DFT results

compound & case & method & remark & net Bader charge of the carbon atom in the ground state [e] & C Bader charge (core-hole state, incl. hole charge) [e] & gain in QTAIM electron population of the adsorbate due to the core hole (exaggerates the charge transfer) \\
\hline
clean m-HfO2(001) & C atom (in C2H5O; bonded to 2 H, O and C) of reacted Si(OEt)4 (split into C6H15O3Si (on Hf and O) and C2H5O (on Hf)), coverage 0.95 per nm² & r²SCAN on r²SCAN+rVV10 geometries & the surface is metastable, as it has a lower form; other products may be lower & 0.50 & -0.59 & 0.18 \\
(101) surface of α-cristobalite SiO2 with a single-silanol density of 4.9 nm⁻² & C atom (in C12H14O3Y; bonded to 3 C and Y; C-C 1.41 to 1.49 Å, C-Y 2.71 Å) of the adsorbed product of the step O-Y(MeCp)2* + O3 → O-Y(MeCp)(MeCpO3)* (earlier: Y(MeCp)3 binds at O-H and loses MeCp as MeCpH), coverage 0.61 per nm² & r²SCAN on r²SCAN+rVV10 geometries & the product may have lower forms & -0.20 & -1.21 & 0.08 \\
hydroxylated α-Al2O3(0001) termination with 15.3 μ-OH/nm² & C atom (in C6H14O3V; bonded to H, O and 2 C; one of 2 alike) of the adsorbed product of the step O-H* + VO(OiPr)3 → O-VO(OiPr)2* + iPrOH, coverage 0.73 per nm² & r²SCAN on r²SCAN+rVV10 geometries & the product may have lower forms & 0.53 & -0.54 & 0.15 \\